At the PET-OMAD-S (machine-learned potential) level, the (001) surface of Nb in Im-3m (4.9 Å film) shows a specific surface energy of 2.37 J/m². As measured, Nb (Im-3m) has a mean surface energy of 2.1 J/m² (high temperature, near melting point). According to DFT-LDA, a sheet of LaOI in P4/nmm (2 layers) has a conduction band minimum below the vacuum level of 3.08 eV. According to DFT (r2SCAN), C₂Ge₂Si₃Sn in R3m (remark: doubtful: it includes the strain energy of another functional's geometry) has a formation energy per atom of 0.38 eV per atom. At the DFT (PBEsol) level, Ta2AsP in Imm2 shows an atomic volume of 16.3 Å³/atom. At the DFT (PBEsol) level, lithium titanium oxide (LiTi₂O₄) in I4₁/amd shows a near-Fermi-level density of states (DOS, window half-width ≈ 0.4 eV) of 0.339 states/eV per atom. At the DFT-LDA level, a (11-20) slab of lanthanum nickel iodide (La₂Ni₂I) in P-6m2 (thickness t = 4.1 Å) shows a specific surface energy of 1.14 J/m². According to hybrid DFT (HSE06), Hg2Mg3S4Se in R3m has a calculated electronic band gap of 1.12 eV. According to PBE+D3(BJ), a two-dimensional crystal of HfSSe in Cm (2-layer stack) has a calculated electronic band gap of 0.60 eV.